First-principles data

Na2HTeSO5F3 (space group P2_1/c) was studied in r²SCAN, where its distance to the next valence band equals 0.00 eV.
BaGaSnH (space group P3m1) was studied in r²SCAN, where its distance to the next valence band equals 0.00 eV.
C8H14O5 (space group P2_1) was studied in r2SCAN+rVV10, where its distance to the next valence band equals 0.04 eV.
C2H8INS (space group P2_1/c) was studied in r2SCAN+rVV10, where its distance to the next valence band equals 0.00 eV.
Within r²SCAN, double half-Heusler Ti2Ni2InSb is found to have a distance to the next valence band of 0.00 eV.
Within r²SCAN, Cs3ZnH5 (space group I4/mcm) is found to have a distance to the next valence band of 1.05 eV.
Within r2SCAN+rVV10, Rb3PrSm2Te6 (space group C2/m) is found to have a distance to the next valence band of 0.00 eV.
PN4H8I (space group P4/nbm) was studied in r2SCAN+rVV10, where its distance to the next valence band equals 0.00 eV.
Ag6Se2S (space group P4_2/mnm) was studied in r²SCAN, where its distance to the next valence band equals 0.00 eV.
BaAgAuF6 (space group C2) was studied in r²SCAN, where its distance to the next valence band equals 1.07 eV.
Within r²SCAN, Pm(SO4)F (space group Pnma) is found to have a distance to the next valence band of 0.00 eV.
RbNa2Ge2Br7 (space group Imm2) was studied in r2SCAN+rVV10, where its distance to the next valence band equals 0.49 eV.
Cd2SbCl (space group I-42d) was studied in r2SCAN+rVV10, where its distance to the next valence band equals 0.14 eV.
Within r2SCAN+rVV10, C6H15NO4 (space group C2) is found to have a distance to the next valence band of 0.07 eV.
RbTl2ZnBr5 (space group I4/mcm) was studied in r2SCAN+rVV10, where its distance to the next valence band equals 0.00 eV.
LiY2NbO6 (space group P21/c) was studied in r²SCAN, where its distance to the next valence band equals 0.00 eV.